We ran r²SCAN on KAsO3 (space group Pbcn) and found that its mean Bader basin volume (K) is 18.8 Å³, its mean Bader basin volume (As) is 8.4 Å³ and its mean Bader basin volume (O) is 17.4 Å³.
When Y3MgAl2 (space group P4/mmm) is calculated with r²SCAN, the mean Bader basin volume (Y) is 19.3 Å³, the mean Bader basin volume (Mg) is 25.4 Å³ and the mean Bader basin volume (Al) is 32.4 Å³.
When the Y-In compound Y3In5 (space group No. 63) is calculated with r²SCAN, the mean Bader basin volume (Y) is 18.1 Å³ and the mean Bader basin volume (In) is 30.4 Å³.
We ran r²SCAN on Rb2Li2PdO4 (space group C2/m) and found that its mean Bader basin volume (Rb) is 21.2 Å³, its mean Bader basin volume (Li) is 2.7 Å³, its mean Bader basin volume (Pd) is 11.9 Å³ and its mean Bader basin volume (O) is 14.1 Å³.
We ran r²SCAN on Ag3In3SnS8 (silver indium tin sulfide) (space group No. 166) and found that its mean Bader basin volume (Ag) is 18.7 Å³, its mean Bader basin volume (In) is 15.2 Å³, its mean Bader basin volume (Sn) is 14.3 Å³ and its mean Bader basin volume (S) is 24.9 Å³.
We ran r²SCAN on the La-Pd-In compound La4PdIn3 (space group No. 123) and found that its mean Bader basin volume (La) is 25.2 Å³, its mean Bader basin volume (Pd) is 27.7 Å³ and its mean Bader basin volume (In) is 35.1 Å³.
We ran r²SCAN on Ca4Cu3Zn2P5 (calcium copper zinc phosphide) (space group No. 194) and found that its mean Bader basin volume (Ca) is 13.2 Å³, its mean Bader basin volume (Cu) is 16.0 Å³, its mean Bader basin volume (Zn) is 14.0 Å³ and its mean Bader basin volume (P) is 26.2 Å³.
We ran r2SCAN+rVV10 on Y5SnTe5 (space group C2/m) and found that its mean Bader basin volume (Y) is 16.8 Å³, its mean Bader basin volume (Sn) is 42.5 Å³ and its mean Bader basin volume (Te) is 44.1 Å³.
When the La-Mg-Au-Sn compound LaMg2AuSn (space group No. 107) is calculated with r²SCAN, the mean Bader basin volume (La) is 25.2 Å³, the mean Bader basin volume (Mg) is 7.6 Å³, the mean Bader basin volume (Au) is 42.1 Å³ and the mean Bader basin volume (Sn) is 41.6 Å³.
We ran r2SCAN+rVV10 on C12H24CaCl2N6O7 (space group No. 5) and found that its mean Bader basin volume (Ca) is 12.3 Å³, its mean Bader basin volume (C) is 8.0 Å³, its mean Bader basin volume (O) is 18.5 Å³, its mean Bader basin volume (N) is 14.3 Å³, its mean Bader basin volume (H) is 4.1 Å³ and its mean Bader basin volume (Cl) is 34.0 Å³.
When Ti2V4C3P3 (space group No. 15) is calculated with r²SCAN, the mean Bader basin volume (Ti) is 8.3 Å³, the mean Bader basin volume (V) is 8.5 Å³, the mean Bader basin volume (C) is 11.7 Å³ and the mean Bader basin volume (P) is 17.5 Å³.
We ran r²SCAN on the V-Rh-Ga compound V2Rh5Ga (space group No. 55) and found that its mean Bader basin volume (V) is 9.3 Å³, its mean Bader basin volume (Rh) is 15.7 Å³ and its mean Bader basin volume (Ga) is 11.3 Å³.